Computed values

P2 Se6 Zn2 [R3̄]; r2SCAN+rVV10; single-axis rms displacement u_rms (Zn, 0 K) 0.057 angstrom; single-axis rms displacement u_rms (P, 0 K) 0.047 angstrom; single-axis rms displacement u_rms (Se, 0 K) 0.045 angstrom